Simulation summary

| Compound | System | Method | Remark | Lower bound on log10 of the Ru(0001):hydroxylated Si3N4 uptake-rate ratio at 250 °C | Lower bound on log10 of the Ru(0001):hydroxylated Si3N4 uptake-rate ratio at 350 °C | Upper bound on log₁₀(r_Ru(0001)/r_Si3N4) for hydroxylated Si3N4 at 250 °C | Upper bound on log₁₀(r_Ru(0001)/r_Si3N4) for hydroxylated Si3N4 at 350 °C |
|---|---|---|---|---|---|---|---|
| bare Ru(0001) surface relative to the β-Si3N4(0001) surface with OH and NH densities of 6.0 and 6.0 nm⁻² | initial uptake of tricarbonyl(trimethylenemethane)ruthenium after the inhibitor aniline (100 Pa; a full layer wherever it stays), under 10 Pa of precursor | transition-state theory on optB88-vdW//r2SCAN+rVV10 (no better than guessing on published processes) | r2SCAN+rVV10 missed its lab check on sticking probabilities; first steps on ideal surfaces, not a film's selectivity; the limits are for a further step that takes 1 s or no time; the slab has a lower form; this approach missed its lab check on selectivity; uptake on Ru(0001) may be too high; uptake on hydroxylated Si3N4 may be too low | 11.2 | 10.2 | 12.5 | 12.3 |